{"compound": "reaction Ni(tmeda)Cl2(g) + SiH(CH3)3(g) → Ni(s) + SiCl2(g) + 7/2 C2H2(g) + 2 HCN(g) + 17/2 H2(g)", "system": "tmeda: tetramethylethylenediamine", "method": "RPBE//rev-vdW-DF2", "remark": "this method missed its lab check, putting depositions too far uphill", "electronic reaction energy ΔE_r [eV]": 14.38, "Gibbs free energy change at 200 °C for gaseous reactants and products each at 1 bar [eV]": 3.28, "Gibbs free energy change at 300 °C for gaseous reactants and products each at 1 bar [eV]": 1.42, "Gibbs free energy change at 400 °C for gaseous reactants and products each at 1 bar [eV]": -0.45}
{"compound": "α-Al2O3", "space_group": "R-3c", "system": "Co on Al's site, net spin 1 μB at charge +1 and 0 μB at charge 0", "method": "HSE06 hybrid DFT", "remark": "such values missed their lab check", "emission linewidth at 0 K for electron capture by the +1 charge state [eV]": 0.70}
{"compound": "interstitial Mo in OH-containing a-SiO2 at one OH group per six Si", "system": "charge state +1, averaged over cells", "method": "DD-PBE0 on r²SCAN geometries", "remark": "not checked against measurements; the glass is a bond-switching model; a lower path may be missing; an electronic state is unsure; a saddle is unconfirmed", "barrier to diffuse 10 Å from its lowest-energy site [eV]": 3.17}
{"compound": "the gas-phase ligand exchange MoH2(EtCp)2 + Al(CH3)3 → MoH(EtCp)2(CH3) + AlH(CH3)2", "method": "r²SCAN-D4//ωB97X-D3(BJ)", "remark": "not checked against measurements", "ΔH‡ (298 K, singlet path, vs. separated reactants) [kJ/mol]": 135.5}
{"compound": "clean Cu(111)", "system": "C atom (in CH2; bonded to 2 H, and to 3 Cu of the surface) of the adsorbed product of the step Me* → CH2* + H* (earlier: Me is adsorbed alone), adsorbate coverage of 1.14 per nm²", "method": "r²SCAN on r²SCAN+rVV10 geometries", "remark": "the product may have lower forms", "Bader effective charge of carbon in the ground state [e]": -0.59, "Bader charge of C with the core hole (hole charge included) [e]": -1.25, "ΔN_Bader of the adsorbate (core-hole state minus ground state, overestimates charge transfer)": 0.97}
{"compound": "Cu_In near the a-HfO2/a-In3GaZn2O8 interface", "system": "interface 2, depth 0.6 Å into a-In3GaZn2O8, 6 oxygen neighbors", "method": "TASK", "remark": "one site in one model; the glass itself may hold the carrier; includes a wider rearrangement of the stack; involves a charge at which the stack's own anions bond to each other; a broken-symmetry spin state", "E_t − E_v (+2/+1), a-In3GaZn2O8 [eV]": 0.13}
{"compound": "2 B_Mg + 2 N_O in 16-formula-unit rock-salt MgO", "system": "lowest arrangement found, stress-free, space group Cc, pseudocubic axes a ≤ b ≤ c, single domain at 0 K and fixed strain", "method": "DFT (PBEsol)", "remark": "the same calculation in r2SCAN+rVV10 missed its lab check; the rock-salt cell is probably only metastable; r2SCAN+rVV10 misses the rise in permittivity seen in real (Be,Mg)O films", "avg. static dielectric constant κ": 10.4, "static dielectric constant along a": 9.56, "b-axis static dielectric constant": 10.6, "ε_c(0)": 11.1}
{"compound": "zircon-type ZrSiO4", "system": "V(O)-F(O) associate, global-minimum configuration found for each charge state", "method": "DD-r²SCAN", "remark": "its two charges lie on unlike sites or axes; not checked against measurements", "(+/−) level relative to the valence band maximum [eV]": 6.27, "pressure derivative of the (+1/-1) level position above the valence-band maximum [meV/GPa]": 8, "pressure coefficient of the depth of the (+1/-1) charge transition level below the conduction band edge [meV/GPa]": 19}
{"compound": "first transition state in the aqueous cleavage of the Si-O bond of SiF3-OAl(OH)2(H2O) (a cluster model of a silicate of Al) by acid hydrolysis with H3O⁺", "system": "3 further explicit waters, etchant at 1 mol/L, associative path; at this point: Si-O forms and H transfer", "method": "ωB97M-V/SMD//B3LYP-D4", "Wiberg bond index (WBI) for the Si-O bond to the departing group": 0.83, "intrinsic atomic orbital partial charge on the central silicon atom [e]": 2.01, "q_IAO(leaving O) [e]": -1.08, "bond order (Wiberg) of the nascent Si–O bond": 0.38}
{"compound": "one carbon atom introduced into the amorphous Ta36Si14N50 structure", "system": "average over simulation cells, zero-point energy not included", "method": "r2SCAN meta-GGA", "remark": "not checked against measurements; a cell of the glass isn't fully settled; a most stable site has a host atom moved to another place, and a lower one may have been missed; a learned potential made the glass", "solution energy at the most stable site per atom, relative to diamond [eV]": -0.27}
{"compound": "H-Ge(111) surface with each top Ge atom singly terminated", "system": "etch step (*Ge)SiH3 + H2O(g) → *GeH + SiH3(OH)(g) (H2O breaking the last Si-Ge back bond), cell area 1.25 nm²", "method": "r²SCAN+rVV10", "Δμ_⊥ per cell (initial surface → TS, outward positive) [e Å]": 0.29, "transition-state Hirshfeld charge of the reacting germanium atom [e]": -0.07, "transition-state Hirshfeld charge of the reacting silicon atom [e]": 0.34, "transition-state Hirshfeld charge of the reacting oxygen atom [e]": -0.12, "transition-state Hirshfeld charge of the reacting hydrogen atom [e]": 0.13, "dipole moment change Δμ_z per cell (z pointing out of the surface, after minus before the step, any volatile product removed) [e Å]": -0.01}
{"compound": "a Ga dangling bond (backed by three N) near the interface of HfO2 on GaN(0001)", "system": "0.7 Å into the GaN from interface 1, the Ga face, (0001), of GaN against HfO2, total charge 0, reaction: Ga• + H2O → Ga-OH + H", "method": "RPBE", "remark": "one path at one site in one model; the end was held apart, and is no minimum; the released atom ends up bonded, not free; not checked against measurements", "formation energy of the final state from the neutral dangling bond and gas-phase H2O [eV]": 1.16}